Compound & Space group & Case & Theory & Remark & Result \\
\hline
amorphous In-Ga-Zn-O (In:Ga:Zn = 1:1:2) & - & O atom (bonded to 2 Ga and 1 Zn at 1.81 to 1.91 Å), defect-free, quenched sample 4 & HSE06 on r²SCAN geometries & such values missed their lab check; a learned potential made the glass & ¹⁷O NMR quadrupolar coupling parameter C_Q 6.11 MHz \\
gas-phase ion-pair formation e⁻ + HNsBu2 → CH3CH2CHNHCH(CH3)CH2CH3⁺ + CH3⁻ + e⁻ & - & parent molecule: di-sec-butylamine & ωB97M-V//ωB97X-D3(BJ) & not checked against measurements & reaction threshold energy from thermochemistry at 0 K 8.29 eV \\
Cr_Mo in free-standing monolayer 2H-MoSe$_2$ & - & - & rev-vdW-DF2 & - & q at E$_F$ = E$_{VBM}$ + E$_g$/2 0.00 e \\
gaseous Ta(NtBu)(NEt2)3⁺ & - & doublet, cation of: (tert-butylimido)tris(diethylamido)tantalum (TBTDET) & ωB97X-D3(BJ) & - & Hirshfeld atomic charge of Ta 0.67 e; Hirshfeld (stockholder) charge of the t-BuN moiety -0.14 e; least positive Hirshfeld charge on one diethylamido ligand 0.01 e; most positive Hirshfeld charge on one diethylamido ligand 0.41 e; Ta Hirshfeld spin population -0.05; tert-butylimido Hirshfeld spin population 0.16 \\
Si & Fd-3m & ordered Pb-for-Si substitution (1 per 16 Si sites), neutral Si15Pb cell of symmetry F-43m, in tension along [111], other stresses relaxed & RPBE & - & true stress at 15% tensile strain 14.8 GPa; true stress at 17.5% tensile strain 14.6 GPa; true stress at 20% tensile strain 13.3 GPa \\
Si_Hf at the head-to-tail 90° (011) DW in o-HfO$_2$ (Pca21) & - & a twin that exchanges b and c, by the operation (a,c,b), charge 0, defect at (0, 0, 0) of the non-polar parent's cell, one defect per 74 Å² of wall & r²SCAN+rVV10 & not checked against measurements & absolute domain-to-domain energy difference of the defect 0.001 eV \\
lithium- and titanium-codoped wurtzite AlN, with 2.08% and 4.17% of cation sites occupied, respectively & - & stress-free, one quasi-random Al45Ti2LiN48 cell, single domain & r²SCAN+rVV10 & - & clamped-ion term e33^(0) -0.46 C m⁻²; internal-strain part of the piezoelectric stress constant e33 2.09 C m⁻²; clamped-ion elastic constant C33 456 GPa \\
CH$_2$CHI/Rh(111) & - & - & rev-vdW-DF2 & some starts fell apart, so it may be short-lived & ΔZPE_ads -0.01 eV; net QTAIM charge on the adsorbate 0.04 e; change in work function due to adsorption of one adsorbate per 1.01 nm² -0.92 eV; highest unscaled harmonic adsorbate frequency ω$_{max}$ 3062 1/cm \\
O vacancy with 2 neighboring O replaced by 2 N, near the a-Al$_2$O$_3$/a-InGa$_3$Zn$_2$O$_8$ interface & - & 0.3 Å into the amorphous InGa3Zn2O8 from interface 1 & r²SCAN & one site in one model; includes a wider rearrangement of the stack; the same calculation in HSE06 missed its lab check & thermodynamic charge-state transition energy (+3/0) measured from the valence band top of amorphous InGa$_3$Zn$_2$O$_8$ 1.15 eV \\
amorphous SiOCN with 11 at.% H (Si$_{40}$O$_{40}$N$_{18}$C$_{10}$H$_{14}$ model) & - & one CO molecule, at one cell's lowest site, centred 3.03 Å from the nearest atom of the undisturbed glass, closest contact O to H 2.67 Å & PBE0-D3(BJ) on r²SCAN+rVV10 geometries & not checked against measurements; the glass is a bond-switching model; for the intact gas, which may also react with the glass & dissolution energy (referenced to the free gas, negative if favorable) -0.38 eV \\
N on Si's site with added H near the interface of pseudomorphic Si0.75Ge0.25 on Si(001) & - & 3.7 Å into the Si from interface 1 & r²SCAN & one site in one model; not checked against measurements & final-minus-initial energy of the passivation reaction, exchanging atoms with molecular H$_2$, at E$_F$ = E$_v$ + E$_g$/2 of Si$_{0.75}$Ge$_{0.25}$ -0.60 eV \\
β-MoSi$_2$ & P6$_2$22 & S dopant on a Si site & r²SCAN & may be far off, from a poor partition & Bader charge on S for defect charge state q = +2 -0.89 e; Bader charge on S for defect charge state q = +1 -0.85 e; Bader charge on S for defect charge state q = 0 -0.91 e; Bader charge on S for defect charge state q = -2 -0.95 e \\
the gas-phase reaction InMe2Cl → InMeCl + Me & - & - & a collision-limit estimate on ωB97M-V//PBE0-D3(BJ) & not checked against measurements & maximum possible log10 k∞ at 200 °C, k∞ in s⁻¹ -11.1; maximum possible log10 k∞ at 300 °C, k∞ in s⁻¹ -6.0; maximum possible log10 k∞ at 400 °C, k∞ in s⁻¹ -2.3 \\
amorphous In-Ga-Zn-O (In:Ga:Zn = 1:3:2) & - & O atom (bonded to 1 Ga and 2 Zn; 3.01 Å from the defect) at an O vacancy holding one H (charge -1; as H on metal; the missing O was bonded to 2 In and 1 Ga; nearest metals Ga at 1.8 Å, In at 1.8 Å, In at 2.0 Å, Ga at 3.2 Å and Ga at 3.2 Å) & HSE06 on r²SCAN geometries & such values missed their lab check; a learned potential made the glass; it may ionize in a larger cell; metals trap two of the electrons, and in HSE06 such forms are almost never as stable as charge +1 & ¹⁷O NMR quadrupolar coupling parameter C_Q 4.70 MHz \\
the gas-phase reaction Ni(acac)2 → Ni(CH3C(O)CHCO)(acac) + CH3 & - & acac: acetylacetonate & ωB97M-V//PBE0-D3(BJ) & not checked against measurements; spin-contaminated; a ground state's spin is unsure & reaction enthalpy at 298 K 329.1 kJ mol⁻¹ \\
monoclinic HfO$_2$(-111) chlorinated to 2.3 terminal and 6.9 bridging Cl per square nanometre & - & etch step *HfCl2 + HCl(g) → *HfCl2-Cl + H (on 1 O) (HCl splitting its H-Cl bond), at a site where one Hf atom starts bonded to O at 1.98, O at 2.03, O at 2.06, O at 2.17, O at 2.31, Cl at 2.42, Cl at 2.73 Å, 1.31 nm² cell & RPBE//r²SCAN+rVV10 & not checked against measurements; an adsorbed atom ends beneath the surface; includes the strain of a crowded layer; other bonds change too & energy change for the same dissociation on going from isolated reactants to the most stable product identified (whose bonding need not match the equation) 1.07 eV \\
hexagonal CoZr$_6$As$_2$ & P-62m & r2SCAN structure & LAK + Boltzmann transport with a constant relaxation time & the same calculation in r2SCAN missed its lab check on Hall coefficients for a constant mean free path; so anisotropic that a polycrystal's value can lie far from the mean & weak-field ordinary Hall coefficient at 295 K with the magnetic field along the a axis -1.60 ×10⁻¹⁰ m³/C; ordinary Hall coefficient R$_0$ in the low-field limit (T = 295 K, H ∥ c, negative for electrons) 6.73 ×10⁻¹⁰ m³/C; direction-averaged ordinary low-field Hall coefficient R$_H$ at 295 K (negative for electrons) 1.18 ×10⁻¹⁰ m³/C \\
gaseous NbH⁺ & - & cation of: niobium monohydride & ωB97M-V//ωB97X-D3(BJ) & - & ground-state spin multiplicity (2S + 1) 4 \\
In$_2$O$_3$ in the amorphous state & - & O atom (bonded to 4 In; 3.96 Å from the defect) at an O vacancy (charge 0; the missing O was bonded to 4 In; nearest metals In at 2.0 Å, In at 2.0 Å, In at 2.4 Å, In at 2.7 Å and In at 4.0 Å) & r²SCAN & such values missed their lab check; a learned potential made the glass; it may ionize in a larger cell & ¹⁷O NMR quadrupolar coupling parameter C_Q -2.41 MHz; η (EFG) 0.50 \\
tetragonal Al$_2$Cu & I4/mcm & freestanding [100]-oriented nanowire, 0.43 nm in diameter,, 6 atoms per repeat, as Al4Cu2 & PBEsol on rescaled r²SCAN geometries & this method missed its lab check on elements' work functions; partly reconstructed from the ideal cut & work function 4.39 eV \\
an O vacancy in amorphous In-Ga-Zn oxide (In:Ga:Zn = 1:2:1) & - & 171-atom sample no. 5, Fermi level at the conduction band minimum, against ½O2 & HSE06 (relaxed in HSE06) & a learned potential made the glass; not checked against measurements; corrected for the glass's own relaxation & minimum formation energy among the sites for charge +2 2.95 eV; minimum formation energy among the sites for charge 0 2.30 eV \\
orthorhombic ZrAs$_2$ & Pnma & r2SCAN structure, axes b < a < c & r²SCAN + Boltzmann transport with a constant mean free path & this method missed its lab check; the mean Hall coefficient's sign depends on the scattering that is assumed; the bands' parts of the mean Hall coefficient nearly cancel, so unequal scattering could change even its sign; so anisotropic that a polycrystal's value can lie far from the mean & weak-field ordinary Hall coefficient at 295 K with the magnetic field along the a axis 36.1 ×10⁻¹⁰ m³/C; ordinary R$_H$ (B ∥ b, B → 0, 295 K) -69.0 ×10⁻¹⁰ m³/C; ordinary Hall coefficient R$_0$ in the low-field limit (T = 295 K, H ∥ c, negative for electrons) -17.9 ×10⁻¹⁰ m³/C; direction-averaged ordinary low-field Hall coefficient R$_H$ at 295 K (negative for electrons) -16.9 ×10⁻¹⁰ m³/C \\
cubic W & Im-3m & bound vacancy–carbon pair, C next to 5 W & r²SCAN & - & d$_{min}$(C-W) 2.12 Å; distance from C to the nearest ideal W lattice site (vacant) 1.32 Å \\
gaseous Ir(cod)Cl & - & cod: 1,5-cyclooctadiene & ωB97X-D3(BJ) & - & total dipole moment 4.66 D \\